First-principles data

[HSE06 with spin-orbit coupling] rhombohedral Na₃PbTe (space group R3̄m): calculated bandgap energy = 0.00 eV
[r2SCAN] monoclinic Sr₃ZrSe₅ (space group C2/m): calculated bandgap energy = 1.97 eV
[HSE06] triclinic PbFe₂O₄ (space group P1): calculated bandgap energy = 4.14 eV
[r²SCAN+U] triclinic CoMoF₅ (space group P1̄): calculated bandgap energy = 2.92 eV
[r2SCAN] monoclinic LiCu₂BP₂O₈(OH)₂ (space group C2/c): calculated bandgap energy = 1.47 eV
[r²SCAN+U] Li3Mg2Ni2RuO8 (space group Cmm2): calculated bandgap energy = 0.60 eV
[HSE06] Cd5Mn2Fe8Ga6S28 (space group P1): calculated bandgap energy = 2.08 eV
[r2SCAN] monoclinic RbK₂NaRu₂O₈ (space group P2₁/c): calculated bandgap energy = 1.18 eV
[r2SCAN] rhombohedral ScHfCr₃As₅ (space group R3m): calculated bandgap energy = 0.00 eV
[r²SCAN+rVV10] monoclinic Mg₂CrBi (space group P2/m): calculated bandgap energy = 0.00 eV
[r²SCAN+U] Cu2Be7O9 (space group P-4b2): calculated bandgap energy = 1.75 eV
[r²SCAN+rVV10] monoclinic Ga₂SiS₅ (space group P2₁): calculated bandgap energy = 2.70 eV
[HSE06] Rb3Cu2Cl9 (space group R-3c): calculated bandgap energy = 1.72 eV
[HSE06] rhombohedral NaBa₄YIr₂O₁₂ (space group R3̄m): calculated bandgap energy = 1.77 eV
[HSE06] orthorhombic Fe₂AlIrO₆ (space group Pnnm): calculated bandgap energy = 1.66 eV
[HSE06] tetragonal Ba₃Mo₂O₅Cl₂ (space group I4/mmm): calculated bandgap energy = 2.34 eV